DFT results

At the HSE06+D3(BJ) level, SrTl2O2 (space group R-3m) shows a calculated electronic band gap of 2.42 eV. At the PBEsol+DMFT level, Sc2CoGa (space group P4/mmm) shows a calculated electronic band gap of 0.00 eV.